DFT results

Q: What does r²SCAN give for the recoil ejection of H from the surface of dimerized Si(100) (2×1) precovered with one H per dimer atom and loaded with an additional 0.8 HF per nm² (kick along the outward normal to the H atom, which has 1 H-Si bond to the surface and lies 0.01 Å below the highest atom, 1.18 nm² cell at 0 K) (remark: this method missed its lab check on differences between elements' cohesive energies)?
A: The energy to remove a neutral H atom to infinity without relaxation is 3.51 eV.

Q: What does PBEsol on r²SCAN geometries give for the recoil ejection of Cl from the surface of (-111) surface of monoclinic ZrO<sub>2</sub>, originally clean, then Cl-substituted (O replaced by 2 Cl, 0.8 per nm²) (kick along the outward normal to the Cl atom, which has 2 Cl-Zr bonds to the surface and lies 0.16 Å below the highest atom, 1.33 nm² cell at 0 K) (remark: not checked against measurements)?
A: The energy to remove a neutral Cl atom to infinity without relaxation is 5.61 eV.

Task: estimate the RPBE on r²SCAN geometries result for the recoil ejection of Cu from the surface of initially clean Cu(111) with 13.7 Cl atoms added per nm² (kick along the outward normal to the Cu atom, which has 4 Cu-Cl bonds to the surface and lies 1.10 Å below the highest atom, 0.66 nm² cell at 0 K) (remark: the same calculation in r2SCAN missed its lab check on differences between elements' cohesive energies).
Answer: energy to remove a neutral Cu atom to infinity without relaxation 3.97 eV

Q: What does PBEsol on r²SCAN geometries give for the recoil ejection of SiO from the surface of Si<sub>0.5</sub>Ge<sub>0.5</sub>(100)-(2 × 1) with singly H-capped dimer atoms and 6.5 × 10¹⁴ cm⁻² of added O (kick along the outward normal to the group SiO as a whole with ligands that it shared with its neighbours, which has 1 Si-Ge, 2 Si-O and 1 O-Si bonds to the surface and whose Si lies 2.45 Å below the highest atom, 1.22 nm² cell at 0 K) (remark: not checked against measurements)?
A: The energy to remove a neutral SiO fragment to infinity without any relaxation is 11.76 eV.

Q: What does r²SCAN+rVV10 on r²SCAN geometries give for the recoil ejection of TiO from the surface of initially bare TiN(100), then modified (N replaced by 2 O: 8.4 per nm²) (kick along the outward normal to the group TiO as a whole with ligands that it shared with its neighbours, which has 3 Ti-O and 1 O-Ti bonds to the surface and whose Ti lies 0.61 Å below the highest atom, 0.71 nm² cell at 0 K) (remark: not checked against measurements)?
A: The energy to remove a neutral TiO fragment to infinity without any relaxation is 13.60 eV.

Q: What does r²SCAN give for the recoil ejection of H from the surface of initially clean Mo(110) with 3.6 H atoms added per nm² (kick along the outward normal to the H atom, which has 3 H-Mo bonds to the surface and is outermost, 0.84 nm² cell at 0 K) (remark: this method missed its lab check on differences between elements' cohesive energies)?
A: The energy to remove a neutral H atom to infinity without relaxation is 3.20 eV.

Q: What does HSE06 on r²SCAN geometries give for the recoil ejection of SiF(OH) from the surface of α-quartz SiO<sub>2</sub> (0001) face, 9.7 geminal silanols per square nanometre, after adding 0.7 HF units per square nanometre (kick along the outward normal to the group SiF(OH) as a whole, which has 2 Si-O bonds to the surface and whose Si lies 3.17 Å below the highest atom, 1.44 nm² cell at 0 K) (remark: not checked against measurements)?
A: The energy to remove a neutral SiF(OH) fragment to infinity without any relaxation is 10.83 eV.

Q: What does PBEsol on r²SCAN geometries give for the recoil ejection of Al2Cl6 from the surface of initially clean Al(111) with 14.5 Cl atoms added per nm² (kick along the outward normal to the group Al2Cl6 as a whole, which has 1 Al-Cl bond to the surface and whose Al lies 1.21 Å below the highest atom, 0.83 nm² cell at 0 K) (remark: the same calculation in r2SCAN missed its lab check on differences between elements' cohesive energies)?
A: The energy to remove a neutral Al<sub>2</sub>Cl<sub>6</sub> fragment to infinity without any relaxation is 2.48 eV.

Q: What does RPBE on r²SCAN geometries give for the recoil ejection of Hf from the surface of (-111) surface of monoclinic HfO<sub>2</sub>, hydroxylated with 2.3 terminal and 2.3 bridging OH groups per nm², after exchange of OH for F at 4.6 per nm² (kick along the outward normal to the Hf atom, which has 5 Hf-O and 2 Hf-F bonds to the surface and lies 1.19 Å below the highest atom, 1.31 nm² cell at 0 K) (remark: not checked against measurements)?
A: The energy to remove a neutral Hf atom to infinity without relaxation is 23.25 eV.

Q: What does r²SCAN give for the recoil ejection of F from the surface of clean amorphous InGaZnO<sub>4</sub> after addition of HF at 1.7 nm⁻² (kick along the outward normal to the F atom, which has 1 F-Ga bond to the surface and lies 0.36 Å below the highest atom, 1.16 nm² cell at 0 K) (remark: not checked against measurements; a learned potential made the glass)?
A: The energy to remove a neutral F atom to infinity without relaxation is 5.64 eV.

Task: estimate the r²SCAN result for the recoil ejection of Mo from the surface of monolayer of MoS2, then modified (S replaced by 2 O: 5.7 per nm²) (kick along the outward normal to the Mo atom, which has 3 Mo-S and 3 Mo-O bonds to the surface and lies 3.67 Å below the highest atom, 1.40 nm² cell at 0 K) (remark: not checked against measurements).
Answer: energy to remove a neutral Mo atom to infinity without relaxation 13.15 eV

Task: estimate the PBEsol on r²SCAN geometries result for the recoil ejection of Al from the surface of bare α-Al<sub>2</sub>O<sub>3</sub>(0001) (kick 50° from the outward normal at a random open azimuth to the Al atom, which has 3 Al-O bonds to the surface and is outermost, 1.37 nm² cell at 0 K) (remark: not checked against measurements).
Answer: energy to remove a neutral Al atom to infinity without relaxation 14.70 eV